Crystal & Symmetry & Functional & Surface formation energy [J m⁻²] \\
\hline
Sc$_{4}$ZrNb$_{3}$Al$_{6}$ (21-30) & P6mm & r2SCAN meta-GGA & 1.9 \\